Calculated properties

| compound | symmetry | system | theory | remark | EA [eV] |
|---|---|---|---|---|---|
| W2MoS6 | Cm | sheet, 2 layers | PBE+D3(BJ) | doubtful | 3.97 |